## GeSiO4 in Cmmm, neutral oxygen monovacancy (next to 1 Ge and 2 Si), in-plane biaxial strain of +2%, (001)-oriented ({001} in the tetragonal setting), supercell size 24 atoms, elemental reference states
PBEsol+D3 results
remark: doubtful: it includes the strain energy of another functional's geometry
ΔEf: 4.68 eV

## C15 ScNi2, neutral scandium monovacancy, in the nickel-rich limit, using a cell of 24 atoms
PET-OMat-S (machine-learned potential) results
ΔEf: 0.39 eV

## Sb2BiBrI2 in P21, neutral Bi-on-Br antisite, 36-atom cell, from the pure elements
PBE+D3(BJ) results
remark: doubtful
ΔEf: 0.62 eV

## tantalum molybdenum nitride TaMoN2 in P-6m2, neutral antisite molybdenum on the tantalum sublattice, 36-atom cell, μi = μi(pure element)
r2SCAN+rVV10 results
remark: doubtful: it includes the strain energy of another functional's geometry
ΔEf: 1.35 eV